First-principles data

| compound | space group | method | incompressibility [GPa] |
|---|---|---|---|
| monoclinic SnNa₃F₇ | Cm, No. 8 | r2SCAN+rVV10 | 48 |
| hexagonal CdNiLa | P6̄2m, No. 189 | r2SCAN meta-GGA | 72 |
| hexagonal InCu₂Mg₆ | P6̄2m, No. 189 | r2SCAN meta-GGA | 54 |
| tetragonal Al₄Fe₈Er | I4/mmm, No. 139 | r2SCAN meta-GGA | 121 |
| trigonal NbHf₂C₃ | P3̄m1, No. 164 | r2SCAN meta-GGA | 269 |
| monoclinic PSBr | P2₁/c, No. 14 | r2SCAN+rVV10 | 12 |
| rhombohedral Zr₄ScS₈ | R3̄m, No. 166 | r2SCAN meta-GGA | 66 |
| monoclinic In₅As₃Se₃ | Cm, No. 8 | r2SCAN meta-GGA | 37 |
| orthorhombic CuSc₃ | Pnma, No. 62 | r2SCAN+rVV10 | 65 |
| tetragonal HgLa₅Te₄ | I4/m, No. 87 | r2SCAN+rVV10 | 58 |
| hexagonal thallium(I) orthoborate (Tl₃BO₃) | P6₃/m, No. 176 | r2SCAN+rVV10 | 29 |
| monoclinic Cu₁₃Ge₂ | C2/m, No. 12 | r2SCAN meta-GGA | 154 |
| orthorhombic Pt₅Ca₆ | Immm, No. 71 | r2SCAN meta-GGA | 64 |
| monoclinic Cd₂Hf₄O | C2/m, No. 12 | r2SCAN meta-GGA | 127 |
| rhombohedral TaUC₂ | R3̄m, No. 166 | r2SCAN+rVV10 | 230 |
| orthorhombic MoTaB | Cmcm, No. 63 | r2SCAN meta-GGA | 288 |
| monoclinic VNb₂Mg₂O₈ | C2/c, No. 15 | r2SCAN meta-GGA | 154 |
| trigonal SnInSrH | P3m1, No. 156 | r2SCAN+rVV10 | 41 |
| Sr5Ru19P12 | P-62m | r2SCAN meta-GGA | 189 |
| PtRu11O48 | C2 | r2SCAN+rVV10 | 17 |
| monoclinic MoTi₃B₄ | Pm, No. 6 | r2SCAN meta-GGA | 243 |
| Hg2SiO4 | Fddd | r2SCAN+D4 | 80 |
| tetragonal BiSn₂Ga | I4̄2d, No. 122 | GGA-PBEsol | 41 |
| monoclinic ScSrF₅ | C2/c, No. 15 | r2SCAN meta-GGA | 98 |
| orthorhombic barium dititanate (BaTi₂O₅) | Pnma, No. 62 | r2SCAN+U | 111 |
| hexagonal Hf₃NaN₄ | P6₃/mmc, No. 194 | r2SCAN meta-GGA | 165 |
| TlPbCuAs2S5 | P-1 | r2SCAN+rVV10 | 27 |
| eulytite (bismuth orthosilicate) | - | r2SCAN meta-GGA | 65 |
| trigonal lithium strontium orthosilicate (Li₂SrSiO₄) | P3₁21, No. 152 | r2SCAN+rVV10 | 100 |
| cubic SnLu₃O | Pm3̄m, No. 221 | r2SCAN meta-GGA | 91 |
| tetragonal Ru₂SrSb₂ | I4/mmm, No. 139 | GGA-PBEsol | 93 |
| Ba2YFe3O8 | P4/mmm | r2SCAN meta-GGA | 142 |